Compound & Symmetry & Case & Functional & Density of states within about 0.4 eV of the Fermi level [states/eV per atom] \\
\hline
C3Ge3Si4Sn2 & Pmm2 & (010) plane strained biaxially by +2% & AM05 & 0.038 \\